Calculated properties

Compound	Space group	System	Theory	Remark	Result
aluminum-doped ZrO2 in the polar Pca2_1 phase, Al on 6.25% of cation sites with compensating V_O on 1.56% of O sites	-	(111) film, εxx = εyy = 0%, single SQS cell (Zr30Al2O63)	r2SCAN+rVV10	not checked against measurements	computed band gap (counting any defect levels) 4.04 eV
the gas-phase dissociative ionization e⁻ + Sn(CH2tBu)Cl3 → Sn(CH2tBu)Cl2 + Cl⁺ + 2 e⁻	-	-	PBE0-D3(BJ)//ωB97X-D3(BJ)	not checked against measurements	reaction threshold energy from thermochemistry at 0 K 16.66 eV
reaction of adsorbed MoOCl4 with adsorbed AlH3 to form adsorbed AlH3Cl and MoOCl3 on Mo(110)	-	-	rev-vdW-DF2	this method puts whole depositions too far uphill; a bond is so stretched that an adsorbate may be little more than its pieces	surface reaction energy ΔE, each adsorbate in its own cell -0.56 eV
the reaction CoHCl* → CoCl* + H* on Al/Co-terminated CoAl(110)	-	-	r2SCAN+rVV10//rev-vdW-DF2	the same calculation in rev-vdW-DF2 missed its lab check; the energy of spin polarization is rev-vdW-DF2's; the program warned about an electronic state; may be too high, as its change with spin is borrowed; the slab's lower magnetic state isn't used	energy barrier for the surface reaction from the adsorbed initial state 0.05 eV
PF2O(ads) → PFO(ads) + F(ads) on the Ir(111) surface	-	-	r2SCAN+rVV10//rev-vdW-DF2	not checked against measurements	surface reaction energy ΔE, each adsorbate in its own cell 0.71 eV
wurtzite AlN with Be on 12.5% of the cation sites and Sn on 12.5% of the cation sites	-	stress-free, one quasi-random Al36Be6Sn6N48 cell	r2SCAN+rVV10	-	crystal volume per cation-sublattice site 21.16 Å^3; c/a 1.601; mean wurtzite internal parameter u 0.3814
α-cristobalite SiO2(101) with 4.9 single silanols per nm²	-	etch step (*O)TiF3 + HF(g) → *OH + TiF4(g) (HF breaking the last Ti-O back bond; once the site has reacted with 2 HF; Ti in place of the reacting Si atom; the site also has a dative bond to *OH), 1.63 nm² cell	transition-state theory on r2SCAN+rVV10	this method missed its lab check on barriers; a higher saddle may lie on the way; the products lie above the transition state	log10(r/s⁻¹) for barrier crossing per vacant site from the gas at 1 Torr and 25 °C -3.1; log10(r/s⁻¹) for barrier crossing per vacant site from the gas at 1 Torr and 250 °C -1.0; log10(r/s⁻¹) for barrier crossing per vacant site from the gas at 1 Torr and 600 °C 0.1; log10 k (k in s⁻¹, reaction from the adsorbed state, 25 °C) -2.0; log10 k (k in s⁻¹, reaction from the adsorbed state, 250 °C) 4.0; log10 k (k in s⁻¹, reaction from the adsorbed state, 600 °C) 7.1
gas-phase ligand exchange Pt(MeCp)(CH3)3 + SiH2Cl2 → PtH(MeCp)(CH3)2 + SiHCl2CH3	-	-	transition-state theory with Eckart tunneling on ωB97M-V//ωB97X-D3(BJ)	not checked against measurements; part of the path wasn't followed, so the barrier may be higher	log10 k_HPL at 100 °C (k in cm³/molecule/s) -37.6; log10 k_HPL at 200 °C (k in cm³/molecule/s) -33.1; log10 k_HPL at 300 °C (k in cm³/molecule/s) -30.1; log10 k_HPL at 400 °C (k in cm³/molecule/s) -28.0
Zn in place of one Ni atom 4.0 Å below the Ni/Si-terminated NiSi(111) surface	-	axes b < a < c	BEEF-vdW on rescaled rev-vdW-DF2 geometries	the same calculation in rev-vdW-DF2 missed its lab check on pure metals	Zn_Ni defect formation energy (μ_Zn from solid Zn, μ_Ni from ferromagnetic bulk Ni) 2.01 eV
(Zn, Hf)-codoped w-GaN with Zn on 8.33% and Hf on 8.33% of cation sites	-	(0001) film, εxx = εyy = 0%, single SQS cell (Ga40Zn4Hf4N48)	HSE06 on r2SCAN+rVV10 geometries	this method missed its lab check	computed band gap (counting any defect levels) 2.91 eV
sapphire (Al2O3)	-	O self-interstitial paired with interstitial H, charge 0, spin 1/2, about C1 symmetry, nucleus: Al with 6 O at 1.80 to 2.24 Å, 1.8 Å from the atom with the most spin	r2SCAN on HSE06 geometries	this charge is never the stable one	²⁷Al quadrupolar coupling constant 7.72 MHz; integrated spin magnetization in the atom's Voronoi volume -0.005 electrons
PtSi	Pnma, #62	F substituting for Pt in an off-center position	PBEsol + defect scattering theory	not checked against measurements; the crystal distorts easily, so it may depend on the cell	orientationally averaged specific residual resistivity (dilute limit) 26.7 μΩ cm per at.%; specific residual resistivity along the a axis (dilute limit) 22.1 μΩ cm per at.%; dρ_0,b/dc (c → 0) 26.7 μΩ cm per at.%; dilute-limit defect resistivity per at.% for current along c 31.3 μΩ cm per at.%
an isolated pair of neutral Nb and W atoms	-	lowest electronic state found, relative to the separate atoms	scalar-relativistic CCSD(T)	not checked against measurements; lacks spin-orbit coupling, which matters here	pair potential V(r) at r = 1.1 Å 127.2 eV; pair potential V(r) at r = 1.2 Å 74.81 eV; pair potential V(r) at r = 1.3 Å 42.47 eV; pair potential V(r) at r = 1.4 Å 22.42 eV; pair potential V(r) at r = 1.5 Å 10.16 eV; pair potential V(r) at r = 1.6 Å 2.923 eV
amorphous In-Ga-Zn-O (In:Ga:Zn = 3:1:1)	-	O atom (bonded to 2 In, 1 Ga and 1 Zn at 2.05 to 2.12 Å), pristine structure from quench run 3	r2SCAN with semicore states	such values missed their lab check; a learned potential made the glass	electric quadrupole coupling constant C_Q of the O-17 nucleus 1.90 MHz
the gas-phase ion-pair formation e⁻ + SnMe(SiH3) → Sn(SiH3)⁺ + CH3⁻ + e⁻	-	-	B2GP-PLYP-D3(BJ)//ωB97X-D3(BJ)	not checked against measurements	reaction threshold energy from thermochemistry at 0 K 9.38 eV
In0.5Ga0.5As (110) surface, no adsorbates	-	etch step HBr(g) → Br (on 1 Ga) + H (on 1 As) (HBr splitting its H-Br bond, starting over Ga and As), lateral cell area of 1.46 nm²	rev-vdW-DF2//r2SCAN+rVV10	not checked against measurements; the alloy is an ordered stand-in	E_ads of the reactant prior to reaction (more negative = stronger binding) -0.31 eV; reaction energy referenced to the separated reactants -1.12 eV; reaction energy of the same dissociation from separated reactants to the lowest-energy product found (bonding may differ from the equation) -1.27 eV
amorphous InGaZnO4 generated with a cooling rate of 270 K/ps	-	O atom (neighbours Ga at 1.78 Å (which has 4 O), Zn at 1.89 Å (4 O), Zn at 1.96 Å (6 O); 3.32 Å from the defect) at an O vacancy (charge +2; the missing O was bonded to 1 Ga and 2 Zn; nearest metals Ga at 2.0 Å, Ga at 3.0 Å, Zn at 3.0 Å, Zn at 3.0 Å and Ga at 3.1 Å)	HSE06 ΔSCF on r2SCAN geometries	not checked against measurements; a learned potential made the glass; includes a lasting rearrangement of the glass; without the cell's charged background, about 0.2 eV higher per unit of positive charge	O 1s core-level binding energy shift relative to the O average in the defect-free film 0.47 eV
gaseous Ti(MeCp)(NH2)3	-	-	PBE0-D3(BJ)	-	shortest Ti-C distance, centre to ligand 2.366 Å; largest Ti-C separation between central Ti and a ligand C 2.427 Å; R(Ti-N), central atom-ligand 1.906 Å; q(Ti) of the central atom, IAO 1.35 e; central-atom Ti charge from Bader charge analysis 2.09 e
reaction of [TaO(OH)3(H2O)2] with NH3 in water to give [TaO(NH3)(OH)3(H2O)] and H2O	-	-	PBE0-D3(BJ)/SMD//B3LYP-D4 with no outer waters	not checked against measurements, and ωB97M-V/SMD's mean absolute error on binding constants is 8.1 log units	log_10 K (25 °C) 4.6
clean Si(111)-2×2 with adatoms	-	band of the bend of SiH bonded to four Si (2 modes per cell) at the reacting site after the step PH3(g) → PH2* + H* (at an adatom and the nearest rest atom (bare Si and bare Si)), lateral cell size 1.5 nm²	r2SCAN+rVV10	not checked against measurements; this method's intensities are noisy on Si and Ge, and weak ones by twofold or more; the product may have lower forms	IR band intensity per simulation cell (electric field along the surface normal) 0.2 km/mol
sinoite (Si2ON2)	-	Rh replacing Si, μi = μi(pure element) for every species	HSE06 hybrid DFT	a hybrid suits this metal reservoir poorly; not checked against measurements	energy of formation for net charge -3 with the electron chemical potential at the VBM 19.98 eV; energy of formation for net charge -4 with the electron chemical potential at the VBM 25.90 eV
gas-phase reaction SiCpMe3 → SiCpMe2 + Me	-	-	a collision-limit estimate on ωB97M-V//PBE0-D3(BJ)	not checked against measurements	log10 of an upper bound on the high-pressure rate constant in s⁻¹ at 200 °C -24.7; log10 of an upper bound on the high-pressure rate constant in s⁻¹ at 300 °C -17.2; log10 of an upper bound on the high-pressure rate constant in s⁻¹ at 400 °C -11.8
aqueous cleavage of the Si-B bond of Si(OH)3-BH3⁻ (a cluster model of boron-doped silicon) by OH⁻	-	3 further explicit waters, etchant at 1 mol/L, a second alternative to the lowest path found, direct path with no adduct	DLPNO-CCSD(T)/CBS//B3LYP-D4 plus ωB97M-V/SMD solvation	this method missed its lab check; continuum solvation is poor at so high a charge	activation free energy at 25 °C (largest rise from the reactants or any earlier minimum) 164.9 kJ/mol
amorphous In-Ga-Zn-O (In:Ga:Zn = 3:1:2)	-	Zn atom (neighbours O at 1.88, 1.97 and 2.04 Å; nearest metal Zn at 2.82 Å; 2.09 Å from the defect) at an O vacancy (charge +1; the missing O was bonded to 1 In, 1 Ga and 2 Zn; nearest metals Zn at 2.1 Å, Zn at 2.1 Å, In at 2.5 Å, Ga at 2.9 Å and Ga at 3.2 Å)	LAK on r2SCAN geometries	a learned potential made the glass; it may ionize in a larger cell; this form is never the stable one in HSE06	site-projected s spin magnetisation (PAW sphere) 0.037 electrons; p-orbital spin population in the atom's PAW sphere 0.035 electrons; d-orbital spin population in the atom's PAW sphere 0.006 electrons
B-doped layered hexagonal GaN (4.17% of cation sites, layers held flat)	-	0% biaxial strain relative to the wurtzite phase's (0001) plane, one Ga46B2N48 SQS cell	DFT-LDA	not checked against measurements	a lattice parameter 3.127 Å; c-axis lattice constant 5.103 Å
amorphous In-Ga-Zn oxide (In:Ga:Zn = 1:1:2)	-	Zn atom (neighbours O at 1.83, 1.91 and 2.20 Å; H at 1.65 Å; nearest metal Ga at 2.74 Å; 1.65 Å from the defect) at an O vacancy holding one H (charge +1; as H on metal; the missing O was bonded to 1 In and 3 Zn; nearest metals Zn at 1.8 Å, In at 2.1 Å, Zn at 2.3 Å, Zn at 2.5 Å and Zn at 3.6 Å)	LAK on r2SCAN geometries	such values missed their lab check; a learned potential made the glass	⁶⁷Zn quadrupole coupling constant (C_Q) 33.7 MHz; quadrupolar asymmetry 0.76
H at an interstitial site in amorphous In-Ga-Zn oxide (In:Ga:Zn = 1:3:6 at. ratio)	-	independent structural model 3 with 154 atoms	HISS + transition-state theory with r2SCAN prefactors	a learned potential made the glass; the activation energy is too high, to judge by measurements	log10 D_eff [cm²/s] (T = 400 °C, EF = CBM, trapping at q = -1) -11.6
SrZrO3 with the perovskite structure	-	(001) epilayer, 0% equibiaxial strain, Pnma, pseudocubic axes chosen so that a ≤ b	DFT-LDA	not checked against measurements	unit cell parameter a 4.055 Å; lattice parameter b 4.055 Å; c lattice parameter 4.058 Å; formula-unit volume 66.73 Å^3; mean angle subtended at a shared anion by adjacent octahedral cations 154.2 deg; maximum absolute deviation of the lattice angles α, β, γ from 90° 0.6 deg
unimolecular decomposition VF5⁻ → F + VF4⁻ in vacuum	-	-	ωB97M-V//ωB97X-D3(BJ)	not checked against measurements; far from the other functionals	reaction energy for dissociation at 0 K 3.67 eV
elementary step cyclo[C(O)CHCHCHCHCHCHCH]* → cyclo[C(O)CCHCHCHCHCHCH]* + H* on the Cu(111) surface	-	-	rev-vdW-DF2	-	d(C–H) at the transition state for the bond being cleaved 1.79 Å; absolute value of the transition-state imaginary frequency, frozen slab 989 cm^-1; net Bader charge of the adsorbate at the transition state -1.02 e; zero-point energy contribution to the forward activation barrier -0.19 eV
zinc-blende-type GaN alloyed with Ca and Ti at cation fractions of 16.7% and 16.7%, respectively	-	cell and ions relaxed to zero stress, single Ga32Ca8Ti8N48 SQS cell	HSE06 on r2SCAN+rVV10 geometries	this method missed its lab check	computed band gap (counting any defect levels) 2.76 eV
monolayer MoS2 + 2.9 F/nm² adsorbed	-	reaction F(g) → F(surface), lateral cell area of 1.40 nm²	r2SCAN+rVV10	not checked against measurements; a rebuilt layer, which a real surface needn't reach; its electronic state is in doubt	mean differential reaction energy over the range from zero to this coverage -2.22 eV